We ran r2SCAN+rVV10//rev-vdW-DF2 on cyclo[CH2CH2CH2CH2CH2CH2]* + * → cyclo[CH2CH2CH2CH2CH2CH]* + H* over Ru(10-11) (remark: not checked against measurements) and found that its reaction energy with each species adsorbed separately is -0.53 eV.

We ran optB88-vdW//rev-vdW-DF2 on the decomposition of surface-bound BHF to surface-bound BH and fluorine adatom on Mo(110) (remark: not checked against measurements) and found that its reaction energy with each species adsorbed separately is 0.09 eV.